Calculated properties

| crystal | space group | theory | result |
|---|---|---|---|
| B<sub>2</sub>BiO<sub>6</sub>Sr | C2/c, #15 | DFT (r2SCAN) | elastic constant (C11) 141 GPa; elastic constant (C12) 101 GPa; elastic constant (C13) 72.5 GPa; elastic constant (C22) 172 GPa; elastic constant (C23) 36.0 GPa; elastic constant (C33) 129 GPa |
| V3N2 | R-3c | DFT (r2SCAN) | elastic constant (C11) 496 GPa; elastic constant (C12) 172 GPa; elastic constant (C13) 226 GPa; elastic constant (C33) 459 GPa; elastic constant (C44) 130 GPa; elastic constant (C14) -21.7 GPa |
| B<sub>3</sub>SiY<sub>2</sub> | Fmmm, #69 | DFT (r2SCAN) | elastic constant (C44) 130 GPa; elastic constant (C55) 158 GPa; elastic constant (C66) 127 GPa |
| Y2InSe | Cmcm | r²SCAN+rVV10 | elastic constant (C44) 32.4 GPa; elastic constant (C55) 76.9 GPa; elastic constant (C66) 34.2 GPa |
| Cu3AsSe3S | Cm | DFT (r2SCAN) | elastic constant (C44) 39.0 GPa; elastic constant (C55) 38.6 GPa; elastic constant (C66) 18.5 GPa; elastic constant (C15) 0.0 GPa; elastic constant (C25) 1.5 GPa; elastic constant (C35) 0.7 GPa |
| GaLa<sub>2</sub>Pt<sub>3</sub>Zn<sub>4</sub> | P-4m2, #115 | DFT (r2SCAN) | elastic constant (C11) 135 GPa; elastic constant (C12) 81.4 GPa; elastic constant (C13) 101 GPa; elastic constant (C33) 146 GPa; elastic constant (C44) 25.4 GPa; elastic constant (C66) 10.8 GPa |
| MgPt<sub>2</sub>Rh | P4/mmm, #123 | DFT (r2SCAN) | elastic constant (C11) 284 GPa; elastic constant (C12) 170 GPa; elastic constant (C13) 161 GPa; elastic constant (C33) 286 GPa; elastic constant (C44) 117 GPa; elastic constant (C66) 127 GPa |
| F<sub>6</sub>NiSi | R-3, #148 | r²SCAN+U | elastic constant (C15) -15.5 GPa |